crystal, symmetry, case, functional, remark, result
TaTi2AlB, P4/mmm, -, HSEsol, -, theoretical bandgap 0.0 eV
IrPS, Pmn21, -, PET-OMat-S+D3(BJ) (machine-learned potential), -, "softest optical mode frequency at q = 0 (negative if unstable) 132.7 1/cm; mean phonon thermal conductivity κ_ph at a temperature of 300 K 73.21 W/(m·K); isotopically pure lattice thermal conductivity κ_pure at 300 K, averaged over x, y and z 75.23 W/(m·K)"
GaB4N3P2, Imm2, -, DFT-r2SCAN, -, CBM effective mass 0.46 m0
Al4HfTiO10, Amm2, -, DFT-r2SCAN, doubtful: two programs disagree under PBEsol, static ε_r 21
YRhNiIn, Imm2, -, SevenNet-l3i5 (machine-learned potential), -, atomic volume 18 Å^3/atom
Y3N2, R-3m, on the lattice of Sc3N2, DFT-r2SCAN, -, electronic density of states near the Fermi level (within about 0.2 eV) 0.557 states/eV per atom
BaSrSeSO8, P3m1, +1% biaxial strain in the (10-10) plane, DFT-HSE06, -, theoretical bandgap 6.2 eV
CsRbNa2Se2, P4mm, -, DFT-r2SCAN, -, enthalpy of formation -1.3 eV/atom
ScInTe3, Cmc21, -, HSE06+D3(BJ), -, CBM effective mass 0.42 m0
Mn2FePb, P4/mmm, -, DFT-HSE06, doubtful, atomic volume 18 Å^3/atom
diiron silicide, P-3m1, -, DFT (LDA), -, theoretical bandgap 0.0 eV
GaAl2NP2, Imm2, -, vdW-DF2, -, enthalpy of formation -0.7 eV/atom
Cd2Zn6S5Se3, P3m1, -, PET-OMat-S (machine-learned potential), -, shear modulus (VRH average) 24.89 GPa; Young's modulus (Voigt–Reuss–Hill average) 65.43 GPa; second-order elastic constant C11 92.31 GPa; second-order elastic constant C12 42.98 GPa; second-order elastic constant C13 35.98 GPa; second-order elastic constant C33 115.2 GPa
ordered Cd0.5Zn0.5S, R3m, -, MS1, -, theoretical bandgap 1.8 eV
TiNbAl, P63/mmc, -, DFT-r2SCAN, -, e-ph resistivity at 300 K (I ∥ ab) 32.42 μΩ-cm; phonon-limited electrical resistivity ρ_c at 300 K 20.55 μΩ-cm; λ_e-ph 0.241; electronic MFP λ_e (T = 300 K) 8.243 nm
La2Ru2GeSi, P4mm, at 8 GPa, DFT-HSE06, -, atomic volume 20 Å^3/atom
TaNb3AsBi3, Pmm2, -2.4% uniaxial strain along [010], DFT-r2SCAN, -, atomic volume 22 Å^3/atom
Cs2NiF5, P4/mmm, -, rMS-RPBEl, -, magnetic moment per atom 0.0 Bohr magnetons per atom
ordered Sn0.4375Si0.5625, R3m, -, DFT-r2SCAN, -, density 4.302 g/cm³; ⟨d_NN⟩ 2.503 Å; a-axis lattice constant 4.180 Å; unit-cell parameter c 82.94 Å; mean distance d_avg of the 4 nearest atoms from the Sn site 2.673 Å
Ag2ZnSnS3Te, Cm, -, MN15, -, theoretical bandgap 2.5 eV
Cd2Hg2ZnS5, Cm, -, DFT-r2SCAN, -, softest optical mode frequency at q = 0 (negative if unstable) 22.22 1/cm
Ta2MoZn, P4/mmm, -, DFT-HSE06, -, atomic volume 16 Å^3/atom
IrRhAl2, Cmme, -, HSE12+SOC, -, electronic density of states near the Fermi level (within about 0.2 eV) 0.340 states/eV per atom
Pb3CdSnS5, R3m, +0.5% uniaxial strain along [0001], DFT-r2SCAN, -, softest optical mode frequency at q = 0 (negative if unstable) 26.05 1/cm